Calculated properties

crystal & symmetry & case & method & remark & CBM depth below vacuum [eV] \\
\hline
MoSSe & R3m & 2D sheet, 1-layer slab & LDA & doubtful & 4.6 \\
Sr2ScNbO6 & P21/c & (010) surface, 11.4 Å film & HSE & - & 2.3 \\